DFT results

formula  system  method  remark  ΔZPE of adsorption before reaction [eV]
dimer-reconstructed Si(100)-(2×1) surface with each dimer atom capped by one Cl  etch step Cl(g) → Cl (on the site's own Si), with the surface's Ge-Si (the named bond) parted (the first reaction of Cl• near the Si-Ge back bond of (*Ge)(*Si)SiCl2; once the site has reacted with 1 Cl2; Ge in place of one of the site's Si neighbours), cell area 1.18 nm²  r2SCAN+rVV10  includes the strain of a crowded layer; without the halogen atom's spin-orbit coupling  0.01